{"compound": "NaLi2NbSi4O12", "space_group": "P2/c", "method": "r2SCAN", "magnetic moment [Bohr magnetons per atom]": 0.00}